Simulation summary

According to rev-vdW-DF2, CoO(ads) on Co(0001) has a shortest Co-Co bond length at the adsorbate/surface interface of 2.21 Å, a minimum adsorbate–surface O–Co distance of 1.92 Å and a cobalt–oxygen bond length in the adsorbate of 1.96 Å.